Computed values

Within r²SCAN+rVV10, a gain peak (mostly the N-H stretch of weakly hydrogen-bonded NH2 bonded to Hf and Si; the lower in wavenumber of 2 such) in the infrared difference spectrum (after less before, reacting groups only, field normal to the surface, 20 cm-1 line width) of the step N-H* + HfI4 → N-HfI3* + HI on (0001)-oriented β-Si$_{3}$N$_{4}$ with 6.0 NH$_{2}$ and 6.0 NH surface species per nm² (1.5 nm² supercell) (remark: not checked against measurements; the product may have lower forms) is found to have an IR intensity gain per cell, expressed as a single line of equal peak height of 40 km/mol. Within r²SCAN+rVV10, a gain peak (mostly the C-H stretch of CH3 bonded to In and Mo) in the infrared difference spectrum (after less before, reacting groups only, field normal to the surface, 20 cm-1 line width) of the step InMe3 → InMe2* + Me* on clean Mo(110) (1.1 nm² supercell) (remark: not checked against measurements; the product may have lower forms) is found to have an IR intensity gain per cell, expressed as a single line of equal peak height of 3.7 km/mol. Within r²SCAN+rVV10, a gain peak (mostly the symmetric C-H stretch of CH3 bonded to N; the lower in wavenumber of 2 such) in the infrared difference spectrum (after less before, reacting groups only, field normal to the surface, 20 cm-1 line width) of the step Hf(NMe2)4 → Hf(NMe2)3* + NMe2* on GaN(10-10), clean surface (1.0 nm² supercell) (remark: not checked against measurements; the product may have lower forms) is found to have an IR intensity gain per cell, expressed as a single line of equal peak height of 72 km/mol.